{"formula": "As1 In4 P2 Sb1", "sg": "R3m", "case": "neutral Sb-on-As antisite defect, 32-atom host supercell", "xc": "HSE06 hybrid DFT", "theoretical gap between the highest occupied and lowest unoccupied levels [eV]": 0.000}
{"formula": "Zn5SSe2Te2", "sg": "Imm2", "case": "Ga substituting for Zn (site 1 of 5), 20% Ga", "xc": "WC", "theoretical gap between the highest occupied and lowest unoccupied levels [eV]": 0.000}
{"formula": "Ge1 Si2 Sn1", "sg": "P-4m2", "case": "As on the Ge site, 1 in every 8 substituted", "xc": "r2SCAN meta-GGA", "theoretical gap between the highest occupied and lowest unoccupied levels [eV]": 0.000}
{"formula": "Mn1 Ni1 P2 S6", "sg": "C2", "case": "neutral S vacancy (site 2 of 3), 30-atom host supercell", "xc": "rev-vdW-DF2", "theoretical gap between the highest occupied and lowest unoccupied levels [eV]": 0.038}
{"formula": "In6N2As3Sb", "sg": "P3m1", "case": "neutral N vacancy (site 2 of 2), 36-atom cell", "xc": "SCAN", "theoretical gap between the highest occupied and lowest unoccupied levels [eV]": 0.000}
{"formula": "ScTaS6", "sg": "Pm", "xc": "DFT-LDA", "theoretical gap between the highest occupied and lowest unoccupied levels [eV]": 0.000}
{"formula": "Al4PN3", "sg": "P-43m", "xc": "DFT (PBEsol)", "theoretical gap between the highest occupied and lowest unoccupied levels [eV]": 0.000}
{"formula": "In2GaPAs2", "sg": "P3m1", "case": "Pb substituting for In (next to 4 As), 1 in 8", "xc": "MS2", "theoretical gap between the highest occupied and lowest unoccupied levels [eV]": 0.000}
{"formula": "CoSb3", "sg": "Im-3", "case": "Pd substituting for Co, 1 in 8", "xc": "DFT (PBEsol)", "theoretical gap between the highest occupied and lowest unoccupied levels [eV]": 0.000}
{"formula": "B1 PbTe", "case": "neutral Te vacancy, 32-atom host supercell", "xc": "DFT-LDA", "theoretical gap between the highest occupied and lowest unoccupied levels [eV]": 0.000}
{"formula": "S1 Se1 Sn1", "sg": "P2/m", "case": "P on the Se site, 1 in every 8 substituted", "xc": "HSE06 hybrid DFT", "theoretical gap between the highest occupied and lowest unoccupied levels [eV]": 0.684, "net spin magnetization integrated over the cell [μB]": 1, "largest local magnetic moment (spin contribution) [μB]": 0.296}
{"formula": "Sb4 Se3 Te3", "sg": "C2/m", "case": "Ge on the Sb site (site 2 of 2), 25% Ge substitution", "xc": "rev-vdW-DF2", "theoretical gap between the highest occupied and lowest unoccupied levels [eV]": 0.000}
{"formula": "Cd6 S3 Se1 Te2", "sg": "P3m1", "xc": "PBEsol+D3(BJ)", "theoretical gap between the highest occupied and lowest unoccupied levels [eV]": 0.000}
{"formula": "B6 Sr1", "sg": "Pm-3m", "case": "neutral Sr vacancy, 56-atom host supercell", "xc": "DFT-LDA", "theoretical gap between the highest occupied and lowest unoccupied levels [eV]": 0.000}
{"formula": "In3Ga2As3Sb2", "sg": "Cm", "xc": "r²SCAN+D4", "theoretical gap between the highest occupied and lowest unoccupied levels [eV]": 0.000}
{"formula": "PdTe2", "sg": "Pa-3", "xc": "DFT-LDA", "theoretical gap between the highest occupied and lowest unoccupied levels [eV]": 0.047}
{"formula": "Al1 In2 O4 Sc1", "sg": "P-3m1", "xc": "PW91", "theoretical gap between the highest occupied and lowest unoccupied levels [eV]": 0.000}
{"formula": "Ge2Si5", "sg": "R3m", "case": "Al substituting for Si (site 4 of 10), 1 in 30", "xc": "GFN1-xTB (tight binding)", "theoretical gap between the highest occupied and lowest unoccupied levels [eV]": 0.000}
{"formula": "PbSbO2Cl", "sg": "Cmcm", "case": "Cu substituting for Pb, 1 in 6", "xc": "r2SCAN meta-GGA", "theoretical gap between the highest occupied and lowest unoccupied levels [eV]": 1.411}
{"formula": "Ge1 S1 Se1", "sg": "P3m1", "xc": "optB88-vdW", "theoretical gap between the highest occupied and lowest unoccupied levels [eV]": 0.000}
{"formula": "Mo2 S3 Te1", "sg": "P3m1", "case": "neutral Mo vacancy (next to 3 S and 3 Te), 24-atom host supercell", "xc": "revTPSS", "remark": "doubtful: the moment doesn't fit the electron count, so bands are partly filled on this k-mesh", "theoretical gap between the highest occupied and lowest unoccupied levels [eV]": 0.000}
{"formula": "Al2 Co1 O4", "sg": "Fd-3m", "case": "neutral O vacancy, 28-atom host supercell", "xc": "DFT-LDA", "theoretical gap between the highest occupied and lowest unoccupied levels [eV]": 0.000}
{"formula": "zinc-blende InSb", "sg": "F-43m", "case": "Te substituting for Sb, 1 in 16", "xc": "DFT (PBE)", "theoretical gap between the highest occupied and lowest unoccupied levels [eV]": 0.000}
{"formula": "TiSi2-type RuAl2", "case": "Cd on the Al site, 1 in every 16 substituted", "xc": "DFT (PBE)", "theoretical gap between the highest occupied and lowest unoccupied levels [eV]": 0.000}
{"formula": "Ba1 Ga4 Sr1 Te8", "sg": "C2", "xc": "vdW-DF-cx", "theoretical gap between the highest occupied and lowest unoccupied levels [eV]": 0.182}
{"formula": "rock-salt YN", "xc": "rev-vdW-DF2", "theoretical gap between the highest occupied and lowest unoccupied levels [eV]": 0.184}
{"formula": "As6 Ga5 In1", "sg": "P3m1", "xc": "DFT (PBE)", "theoretical gap between the highest occupied and lowest unoccupied levels [eV]": 0.056}
{"formula": "ferroelectric LiTaO3", "sg": "R3c", "case": "Hf substituting for Ta, 25% Hf", "xc": "PBE0", "theoretical gap between the highest occupied and lowest unoccupied levels [eV]": 0.000, "net spin magnetization integrated over the cell [μB]": 1, "largest local magnetic moment (spin contribution) [μB]": 0.283}
{"formula": "inverse spinel CdIn2O4", "sg": "Imma", "xc": "DFT (PBEsol)", "theoretical gap between the highest occupied and lowest unoccupied levels [eV]": 0.019}
{"formula": "Bi2 Ge1 Sb2 Te7", "sg": "P3m1", "case": "neutral Te vacancy (site 5 of 7), 36-atom host supercell", "xc": "DFT-LDA", "theoretical gap between the highest occupied and lowest unoccupied levels [eV]": 0.128}
{"formula": "Mn1 Mo1 O4", "sg": "P2/c", "case": "neutral Mn-on-Mo antisite defect, 24-atom host supercell", "xc": "r2SCAN meta-GGA", "remark": "not the ground state", "theoretical gap between the highest occupied and lowest unoccupied levels [eV]": 0.000}
{"formula": "Ga1 In3 Se3 Te1", "sg": "P3m1", "case": "Ge on the Ga site (site 2 of 2), 16.7% Ge substitution", "xc": "PBE+D3(BJ)", "theoretical gap between the highest occupied and lowest unoccupied levels [eV]": 0.000}